At the r2SCAN+rVV10 level, a substrate-free HfO₂ film 8 cation layers thick, cut parallel to the (011) plane of the non-polar Pbcn crystal (indices for (a, b, c) = (4.9, 5.7, 5.2) Å, 2 H₂O(ads) per 38 Å² on each side) (remark: not checked against measurements) shows an E_form from bulk monoclinic P21/c and free molecular H₂O at 0 K of 264.5 meV per cation and a relative energy of the parent bulk polymorph, referenced to bulk monoclinic P21/c of 120.4 meV per cation.